DFT results

a-InGaZnO₄ obtained at a quenching rate of 3 K ps⁻¹, Ga atom (bonded to 5 O; 3.53 Å from the defect) at an O vacancy holding one H (charge -1; as H on metal; the missing O was bonded to 1 Ga and 3 Zn; nearest metals Zn at 2.0 Å, Ga at 2.0 Å, In at 2.1 Å, Zn at 2.8 Å and Ga at 2.9 Å)
functional: LAK on r²SCAN geometries
remark: such values missed their lab check; a learned potential made the glass; metals trap two of the electrons, and in HSE06 such forms are almost never as stable as charge +1
quadrupole coupling C_Q of ⁷¹Ga: -20.0 MHz

a-Ga₂O₃, Ga atom (bonded to 5 O; 3.32 Å from the defect) at interstitial H (charge -1; as H on metal; nearest metals Ga at 1.5 Å, Ga at 3.0 Å, Ga at 3.1 Å, Ga at 3.1 Å and Ga at 3.2 Å)
functional: r2SCAN meta-GGA
remark: such values missed their lab check; a learned potential made the glass; usually not the lowest form at this charge
quadrupole coupling C_Q of ⁷¹Ga: 14.5 MHz
field-gradient asymmetry η: 0.86